{"compound": "hexagonal La₂O₃", "system": "Co-for-La substitution (Co_La), charge +2, spin 3, about Cs symmetry, nucleus: O with 1 Co at 1.79 Å and 3 La at 2.60 to 2.77 Å, 1.79 Å from the atom with the most spin, mean of 2 alike", "method": "PBEsol on HSE06 geometries", "remark": "a lower, rearranged state exists; not a gapped ground state in this method", "¹⁷O hyperfine coupling (Axx + Ayy + Azz)/3 [MHz]": -8.53, "¹⁷O dipolar hyperfine coupling T (A∥ = a_iso + 2T) [MHz]": 1.76, "¹⁷O NQCC [MHz]": 2.21, "integrated spin magnetization in the atom's Voronoi volume [electrons]": 0.509}